First-principles data

HfTaN₂ (10-10) surface in P-3m1, #164, 5.2 Å slab | r2SCAN+SOC | DOS near E_F (about ±0.2 eV): 0.343 states/eV per atom
PdAg₅ (010) surface in Cmmm, #65, 12.0 Å slab | HSE12 | DOS near E_F (about ±0.2 eV): 0.196 states/eV per atom
Ir₃Zn in P-6m2, #187 | LDA | DOS near E_F (about ±0.2 eV): 0.903 states/eV per atom | mean Fermi speed: 4.211 10⁵ m/s
Y₃Ge₂ (100) surface in P4/mbm, #127, 7.5 Å slab | PBEsol | DOS near E_F (about ±0.2 eV): 1.300 states/eV per atom